Simulation summary

Q: What does HSE give for HfSnO4 (Cmmm) (remark: with a line 86% as strong at 495 cm⁻¹)?
A: The strongest Raman line above 50 cm⁻¹ in HSE06 is 622 cm⁻¹.